DFT results

LaMgAgZn in No. 216; r2SCAN; modulus of rigidity (G): 20.5 GPa; elastic modulus (E): 55.0 GPa; negative ratio of transverse to axial strain: 0.34; density: 6.12 g/cm3; bulk modulus B: 58.6 GPa; elastic anisotropy index Aᵁ: 0.01